Simulation summary

Compound & Symmetry & Theory & Result & experiment \\
\hline
NaNiAsO4 & R-3, no. 148 & r²SCAN+U & first-order pressure coefficient of the electronic gap 28.2 meV/GPa; calculated hydrostatic deformation potential of the gap (dE_g/dlnV) -2.23 eV; calculated slope of the minimum direct gap vs. ln(V/V_0) -2.19 eV; slope of ln(magnetic moment) vs. ln(volume) 0.00; bulk modulus −V(∂P/∂V) 79.1 GPa & - \\
C12H12O2 & P21/c, no. 14 & r²SCAN+rVV10 & elastic modulus c11 24.2 GPa; elastic modulus c12 8.9 GPa; elastic modulus c13 8.5 GPa; elastic modulus c22 15.9 GPa; elastic modulus c23 11.5 GPa; elastic modulus c33 18.6 GPa & - \\
MoSI & F-43m, no. 216 & HSE06 & calculated bandgap 1.71 eV & - \\
Sc2HfAg & P4/mmm & r2SCAN & reflectance (λ = 450 nm) 47 %; reflectance (λ = 550 nm) 53 %; reflectance (λ = 633 nm) 61 %; reflectance (λ = 650 nm) 60 % & - \\
Mg3ZrTi2N6 & C2/m, no. 12 & r2SCAN & bulk modulus B 205 GPa & - \\
SrMnAgP & P4/nmm, no. 129 & r2SCAN & per-atom electron population of the occupied Mn(3d) states 5.7; occupied Mn 3d band center relative to the Fermi level -3.68 eV; per-atom electron population of the occupied Ag(4d) states 9.9; occupied Ag 4d band center relative to the Fermi level -4.95 eV; per-atom electron population of the occupied P(3p) states 4.5; occupied P 3p band center relative to the Fermi level -4.01 eV & - \\
BaPdGe2 & Pmmn, no. 59 & r2SCAN & per-atom electron population of the occupied Ge(4p) states 3.0; occupied Ge 4p band center relative to the Fermi level -2.76 eV & - \\
NaAgMoBr6 & P-31c, no. 163 & r²SCAN+U+rVV10 & site-projected magnetic moment of Mo 1.69 Bohr magnetons & - \\
GaGeSe3 & P-31m, no. 162 & r²SCAN+rVV10 & Pugh's ratio B/G 2.04; longitudinal wave speed c_L 3.33 km s⁻¹; transverse sound velocity 1.81 km s⁻¹; average sound velocity 2.02 km s⁻¹; characteristic Debye temperature Θ 209 K; minimum phonon thermal conductivity 0.47 W m-1 K-1 & - \\
Ta3WB4 & Pm, no. 6 & r2SCAN & reflectance (λ = 450 nm) 47 %; reflectance (λ = 550 nm) 51 %; reflectance (λ = 633 nm) 53 %; reflectance (λ = 650 nm) 54 % & - \\
HoNi2Ge2 & I4/mmm & r2SCAN & ρλ along the worst axis 12.4 ×10⁻¹⁶ Ω m² & - \\
NaCaAlSi2O7 & Cmm2, no. 35 & r²SCAN shifted to the HSE06 gap & refractive index for 589 nm light polarised parallel to the a-axis 1.60; refractive index for 589 nm light polarised parallel to the b-axis 1.61; refractive index at 589 nm for light polarized along c 1.62 & NaCaAlSi2O7 (sodium melilite, P-421m): refractive index 1.58 (at 589 nm, in the basal plane), refractive index 1.575 (at 589 nm, along c) \\